DFT results

We ran ωB97M-V/C-PCM//B3LYP-D4 on the aqueous cleavage of the Si-N bond of Si(NH2)2F-NHSiH3 (a cluster model of silicon nitride) by water (helped by H3PO4) (3 further explicit waters, etchant at 1 mol/L, associative path) (remark: this method missed its lab check; probably overstates the barrier, as another protonated group would leave first; another of the molecules may react from a side branch more easily; ωB97M-V's Si-N barriers are far below those from measured etch rates) and found that its Gibbs energy barrier at 25 °C (largest rise from the reactants or any minimum reached first) is 64.8 kJ/mol and its log10 of the Eyring rate per bond in s⁻¹ (25 °C, 1 mol/L of etchant) is 1.4. When Sc-O bond breaking by H3PO4(aq) in Sc2O3 modeled as a Sc(OH)2(H2O)-OSc(OH)2(H2O) cluster (1 M etchant, 3 extra explicit solvent waters, competing path to the lowest found, bond from metal to incoming group forms first) is calculated with ωB97M-V/SMD//B3LYP-D4 (remark: this method missed its lab check; a structure keeps a stray imaginary mode; the metal has fewer neighbors than in many solids, so may react far more easily than its film; the metal may hold too few waters; ωB97M-V's barriers on metals are below measured ones; forms with a further bridge, which can be much lower, were left out), the Gibbs energy barrier at 25 °C (largest rise from the reactants or any minimum reached first) is 48.9 kJ/mol.